First-principles data

We ran PBEsol on intermetallic Zr₂Cd [P6₃/mmc, No. 194] (remark: without LO-TO splitting) and found that its maximum zone-center phonon frequency (no LO-TO splitting) is 180 cm⁻¹. We ran HSEsol on intermetallic ZrIn₃ [I4/mmm, No. 139] ((001) biaxial strain, ε_∥ = +2.4%, ε_⊥ = 0) (remark: without LO-TO splitting) and found that its maximum zone-center phonon frequency (no LO-TO splitting) is 170 cm⁻¹. When As1 Cs3 S3 [R3m, No. 160] is calculated with PET-MAD-S 1.6+D3(BJ) (machine-learned potential) (remark: without LO-TO splitting), the maximum zone-center phonon frequency (no LO-TO splitting) is 349 cm⁻¹. When K₂Na₂SnO₄ (potassium sodium tin oxide) [C2/m, No. 12] (in the K₂Na₂PbO₄ lattice) is calculated with PBEsol (remark: without LO-TO splitting), the maximum zone-center phonon frequency (no LO-TO splitting) is 480 cm⁻¹. We ran MACE-MPA-0 (machine-learned potential) on Mg2 Pb3 S3 Se2 [R3̄m, No. 166] ((101̄0) biaxial strain, ε_∥ = +2%, ε_⊥ = 0) (remark: without LO-TO splitting) and found that its maximum zone-center phonon frequency (no LO-TO splitting) is 278 cm⁻¹. We ran PBEsol on C1 Ge1 Si4 [Cm, No. 8] (remark: without LO-TO splitting) and found that its maximum zone-center phonon frequency (no LO-TO splitting) is 723 cm⁻¹. We ran HSE06 on intermetallic Ta₂BeNb₃ [R3̄m, No. 166] (remark: without LO-TO splitting) and found that its maximum zone-center phonon frequency (no LO-TO splitting) is 604 cm⁻¹. We ran SevenNet-0 (machine-learned potential) on intermetallic HfTiTaPd [P4mm, No. 99] (remark: doubtful: it relaxed to a cell whose proportions differ from the given one's by over 8%; without LO-TO splitting) and found that its maximum zone-center phonon frequency (no LO-TO splitting) is 200 cm⁻¹. We ran HSE06 on intermetallic TiV₂Ga₃ [Cmmm, No. 65] (+2.4% uniaxial strain parallel to [010]) (remark: without LO-TO splitting) and found that its maximum zone-center phonon frequency (no LO-TO splitting) is 325 cm⁻¹. When NbWRu₆Si₄ (niobium tungsten ruthenium silicide) [I4/mmm, No. 139] (at p = 4 GPa) is calculated with PET-OMat-S (machine-learned potential) (remark: without LO-TO splitting), the maximum zone-center phonon frequency (no LO-TO splitting) is 409 cm⁻¹. We ran PET-OMAD-S (machine-learned potential) on TiVMo₂N₂ (titanium vanadium molybdenum nitride) [Imm2, No. 44] (remark: without LO-TO splitting) and found that its maximum zone-center phonon frequency (no LO-TO splitting) is 667 cm⁻¹. When K1 S1 Se1 Y1 [R3m, No. 160] is calculated with MACE-MPA-0 (machine-learned potential) (remark: without LO-TO splitting), the maximum zone-center phonon frequency (no LO-TO splitting) is 242 cm⁻¹. We ran PBEsol on Au2Ag3In [P-6m2] (remark: without LO-TO splitting) and found that its maximum zone-center phonon frequency (no LO-TO splitting) is 174 cm⁻¹. When SrPtAgGe₂ (strontium platinum silver germanide) [I4̄m2, No. 119] is calculated with HSE06 (remark: without LO-TO splitting), the maximum zone-center phonon frequency (no LO-TO splitting) is 208 cm⁻¹. We ran HSE06 on AgF (silver fluoride) [P6₃/mmc, No. 194] (remark: doubtful: it relaxed to a cell whose proportions differ from the given one's by over 8%; without LO-TO splitting) and found that its maximum zone-center phonon frequency (no LO-TO splitting) is 321 cm⁻¹. When intermetallic HfZrMo₄ [F4̄3m, No. 216] is calculated with PBEsol (remark: without LO-TO splitting), the maximum zone-center phonon frequency (no LO-TO splitting) is 338 cm⁻¹.